1. MgCl⁺ + H dissociation pathway of isolated MgHCl⁺: ωB97M-V//ωB97X-D3(BJ) (remark: not checked against measurements) dissociation energy at 0 K 0.21 eV
2. monoclinic HfO<sub>2</sub> (No. 14), nearest-neighbor Nb<sub>Hf</sub>–V<sub>O</sub> pair, O site type: 4 × Hf at mean 2.20 Å, spin polarization 1 μB at q = -2 and 2 μB at q = -3, metastable minimum used for q = -3: HISS (remark: this method missed its lab check) transition level above valence band (-2/-3) 6.52 eV, transition level below conduction band (-2/-3) 0.06 eV
3. beta-Si<sub>3</sub>N<sub>4</sub> (0001) (clean surface), Hf atom (bonded to 9 N of the surface) of the adsorbed product of the step HfCl3* → HfCl2* + Cl* (earlier: HfCl4 dissociates at its bond to Cl), adsorbate coverage of 0.67 per nm²: r2SCAN ΔSCF on r2SCAN+rVV10 geometries (remark: its lab check passed, but had no case like this; the surface is metastable, as it has a lower form; its calibration, in a metal, may not carry over; the product may have lower forms; less sure, as electrons probably drifted into a level that the hole pulls down; less sure for a transition metal in a compound) core-level Hf 4f7/2 binding energy (from the vacuum level of the adsorbate-free surface, calibrated to one measured line) 22.18 eV
4. gas-phase dissociative electron attachment e⁻ + FeCpH(CO) → FeH(CO)⁻ + Cp: PBE0-D3(BJ)//ωB97X-D3(BJ) (remark: not checked against measurements) thermochemical threshold energy at 0 K 2.17 eV
5. interstitial H in amorphous In-Ga-Zn-O with an In:Ga:Zn atomic ratio of 2:1:2, independent structural model 3 with 161 atoms: r2SCAN + transition-state theory (remark: a learned potential made the glass; not checked against measurements) ratio of the proton's diffusivity to the deuteron's (at 100 °C) 1.2, ratio of the proton's diffusivity to the deuteron's (at 200 °C) 1.2, ratio of the proton's diffusivity to the deuteron's (at 300 °C) 1.3, ratio of the proton's diffusivity to the deuteron's (at 400 °C) 1.4
6. Hg(C<sub>2</sub>H<sub>8</sub>N<sub>2</sub>)(H<sub>2</sub>O)<sub>3</sub>²⁺ (aq), distorted square pyramidal, singlet, ligand bound by 2 amine N; ligand, in any protonation state: ethylenediamine: B3LYP-D4/C-PCM with no outer waters O-H bond length of the most positive H 0.973 Å, zero-point energy 487.8 kJ/mol, coordination number of Hg 5
7. amorphous Al<sub>2</sub>O<sub>3</sub> surface with an OH density of 7.2 nm⁻², full inhibitor layer of benzoic acid (bound by PhCOOH + OH* → C7H5O2* + H2O), 1.11 nm² surface unit cell, packing density 4.5 molecules/nm²: optB88-vdW//r2SCAN+rVV10 (remark: r2SCAN+rVV10 missed its lab check on layers' densities and losses; one patch of a glass that a learned potential made; the slab has a lower form) mean reaction energy per molecule -0.78 eV, reaction energy of putting back the most weakly held molecule -0.79 eV
8. amorphous indium-zinc oxide (2:1 In:Zn), O atom (bonded to 2 In and 2 Zn; 3.39 Å from the defect) at an O vacancy holding two H (charge 0; as two H on metals; the missing O was bonded to 2 In and 2 Zn; nearest metals In at 2.1 Å, Zn at 2.2 Å, Zn at 2.3 Å, In at 2.3 Å and Zn at 3.3 Å): LAK on r2SCAN geometries (remark: such values missed their lab check; a learned potential made the glass) quadrupole coupling C_Q of ¹⁷O 2.84 MHz
9. clean Si(001)-2x1, Sb top layer, neutral In atom on Si's site, surface cell area 2.36 nm²: r2SCAN+rVV10 (remark: this method missed its lab check) segregation energy from the ninth atomic layer to the second atomic layer (negative if favourable) -0.75 eV, segregation energy from the ninth atomic layer to the third atomic layer (between the dimer rows) (negative if favourable) -0.50 eV, segregation energy from the ninth atomic layer to the fourth atomic layer (between the dimer rows) (negative if favourable) -0.32 eV, segregation energy from the ninth atomic layer to the fourth atomic layer (under a dimer row) (negative if favourable) 0.15 eV, segregation energy from the ninth atomic layer to the sixth atomic layer (negative if favourable) -0.04 eV
10. the reaction Al(CH3CH(CH2)CH3)3F* → Al(CH3CH(CH2)CH3)2F* + CH3CH(CH2)CH3* on Al-terminated RuAl(100): rev-vdW-DF2 (remark: this method missed its lab check; only an estimate, as no saddle converged) activation barrier from the adsorbed reactant 0.94 eV
11. Ta(NMe2)5 adsorbed on bare bixbyite In2O3(111), coverage 0.56 × 10¹⁴ cm⁻², molecular state: rev-vdW-DF2//r2SCAN+rVV10 (remark: not checked against measurements; partly dissociated, with a bond stretched by over 18%) adsorption energy (negative if bound) -1.46 eV
12. single Al adatom on a free-standing pristine 1H-WSe<sub>2</sub> monolayer, at the top of the penetration barrier: r2SCAN+rVV10 deformation energy of the sheet 5.73 eV
13. amorphous SiO<sub>2</sub> surface with an OH density of 4.1 nm⁻², reaction [C2H3O2]* + Hf(MeCp)2Me(OMe) → Me* + [C2H3O2]Hf(MeCp)2(OMe) (Hf(MeCp)2Me(OMe) = methoxo(methyl)bis(methylcyclopentadienyl)hafnium) at a full inhibitor layer of acetic acid (bound by AcOH + OH* → C2H3O2* + H2O; 3.4 per nm²), 1.45 nm² periodic slab, gas held at 10 Pa: transition-state theory on ωB97M-V//r2SCAN+rVV10 (remark: not checked against measurements; an unconfirmed saddle; one patch of a glass that a learned potential made; the slab has a lower form; with estimated vibrations) log10 of the rate constant of the reaction from the adsorbed state in s⁻¹ (250 °C) -6.3
14. BPSG oxide with atomic ratios B/Si = 3/14 and P/Si = 2/14 (simulation cell Si<sub>28</sub>B<sub>6</sub>P<sub>4</sub>O<sub>75</sub>), one Ar atom, bottleneck site of one cell, centred 1.64 Å from the nearest atom of the original gas-free glass, encircled by 7 Si, 1 B and 8 O ring atoms, nearest contact argon to boron at 2.52 Å: r2SCAN on r2SCAN+rVV10 geometries (remark: not checked against measurements; the glass is a bond-switching model) barrier to permeation (highest point of the easiest path through the glass, relative to the free gas) 1.85 eV, barrier to diffusion (highest point of the easiest path through the glass, relative to the lowest site) 1.90 eV
15. gas-phase reaction BiMe2Cl → BiMe2 + Cl: CCSD(T)//PBE0-D3(BJ) (remark: not checked against measurements) bond dissociation enthalpy at 298 K 320.0 kJ/mol
16. bilayer WSSe with the Se–Se interface (S–W–Se/Se–W–S) and AbA BcB stacking, anions in capital letters, lowest plane first, field D/ε0 applied along the stacking axis, positive bottom to top, atoms not allowed to move, steps give the vacuum over the slab relative to that under it, omitting the drop the field alone would produce: LDA (remark: not checked against measurements) electrostatic potential step at 2 V/nm 2104.0 mV